DFT results

r2SCAN molecular dynamics run on clean Cu(111) surface, one impact of a neutral 50 eV Ar atom, projectile launched perpendicular to the surface, aimed to miss one top-layer copper atom by 1.39 Å and another by 1.43 Å, 0 K target, depths taken from the highest host atom, negative above it (remark: one trajectory, not a mean) finished: distance from the projectile to its nearest atom (at 29.2 fs) = 1.64 Å, distance from the projectile to its nearest atom (at 38.8 fs) = 1.45 Å, distance from the projectile to its nearest atom (at 70.4 fs) = 2.55 Å, distance from the projectile to its nearest atom (at 108.5 fs) = 3.07 Å, distance from the projectile to its nearest atom (at 126.2 fs) = 3.49 Å, distance from the projectile to its nearest atom (at 160.7 fs) = 4.34 Å